mBJ run on NiTa2O6 (space group P42/mnm) finished: net magnetic moment μ = 0.2 μ_B/atom
HSEsol run on Co7Ta2 (space group C2/m), on the lattice of Hf2Co7 finished: net magnetic moment μ = 1.3 μ_B/atom
MS1 run on Co4Mn3 (space group I4/mmm) finished: net magnetic moment μ = 2.2 μ_B/atom
PBEsol run on CoB2O4 (cobalt metaborate) (space group C2/c), spins up-up-down-down finished: net magnetic moment μ = 0.0 μ_B/atom
PBEsol run on As3Mn4Ru8Sb (space group Pm-3m), -2.25% uniaxial strain along [001] finished: net magnetic moment μ = 1.0 μ_B/atom
PBEsol run on rhombohedral lanthanum chromite, +1.5% biaxial strain in the (10-10) plane finished: net magnetic moment μ = 0.0 μ_B/atom
LDA run on URh2Si2 (space group Fmmm), +2.25% biaxial strain in the (110) plane finished: net magnetic moment μ = 0.0 μ_B/atom
PBEsol run on CaRuNi3O8 (space group R-3m), on the lattice of BaRuNi3O8 finished: net magnetic moment μ = 0.1 μ_B/atom
HSE06 run on Co16FeMn (space group C2/m) finished: net magnetic moment μ = 2.1 μ_B/atom
rev-vdW-DF2 run on MnSe8W3 (space group R-3m) finished: net magnetic moment μ = 0.1 μ_B/atom
HSEsol run on B3CCo2Gd2 (space group P1), at 6 GPa finished: net magnetic moment μ = 2.0 μ_B/atom
PBEsol run on AgAu2CoIn2 (space group R3m), on the lattice of PdAu2AgIn2 finished: net magnetic moment μ = 0.3 μ_B/atom
HSE06 run on F6MoNa2 (space group P-31m) finished: net magnetic moment μ = 0.2 μ_B/atom
r²SCAN run on Co3Mn2NiPt2 (space group I-4m2) finished: net magnetic moment μ = 1.8 μ_B/atom
rSCAN run on GeMnTe4Tl2 (space group I-42m) finished: net magnetic moment μ = 0.0 μ_B/atom
MS-B86bl run on FeIrMgSn (space group F-43m) finished: net magnetic moment μ = 0.5 μ_B/atom
PBEsol run on FeIr4 (space group C2/m) finished: net magnetic moment μ = 0.0 μ_B/atom
WC run on Ag2Al3Mo2Ni (space group P4mm) finished: net magnetic moment μ = 0.1 μ_B/atom
HSEsol run on FeGaNi2 (space group P4/mmm) finished: net magnetic moment μ = 1.0 μ_B/atom [experiment: FeGaNi2 (orthorhombic martensite): saturation moment per atom = 0.792 μB (5 K)]
HSE06 run on NdPb2Pd2 (space group I4/mmm) (remark: not the ground state; doubtful: the cell isn't fully relaxed) finished: net magnetic moment μ = 0.8 μ_B/atom
HSE06 run on AlMnPt2 (space group Cmmm) (remark: not the ground state) finished: net magnetic moment μ = 1.2 μ_B/atom
PBE+U run on MnO4PRb (space group P2_1) finished: net magnetic moment μ = 0.0 μ_B/atom
v2-sregTM run on Ni6PdPt (space group Fm-3m) finished: net magnetic moment μ = 0.6 μ_B/atom
r²SCAN run on HfNi8 (space group I4/mmm) finished: net magnetic moment μ = 0.4 μ_B/atom
r2SCANh run on NiO6Sb2Sr (space group R3) finished: net magnetic moment μ = 0.2 μ_B/atom
r²SCAN run on Fe2Mn2Pd3 (space group R3m) (remark: not the ground state) finished: net magnetic moment μ = 2.1 μ_B/atom
PBEsol run on Cu5NiPt4 (space group P4/mmm), +2% biaxial strain in the (001) plane, other dimensions held finished: net magnetic moment μ = 0.0 μ_B/atom
r²SCAN run on ErSnZn (space group P6_3/mmc) finished: net magnetic moment μ = 0.9 μ_B/atom
r²SCAN run on Bi2FeO6Sc (space group P4/mmm), on the lattice of Bi2FeAlO6 finished: net magnetic moment μ = 0.1 μ_B/atom
PBEsol+SOC run on B2 CoFe (space group Pm-3m), +1.6% uniaxial strain along [001], other dimensions held finished: net magnetic moment μ = 2.2 μ_B/atom [experiment: unstrained CoFe (Pm-3m): saturation moment per atom = 2.4 μB (nearly complete atomic order)]
optB86b-vdW run on FeMg2N4P (space group Fmm2) finished: net magnetic moment μ = 0.0 μ_B/atom
N12 run on Mn3Sn2 (space group Pnma), +5.4% shear strain between [100] and [010] finished: net magnetic moment μ = 1.2 μ_B/atom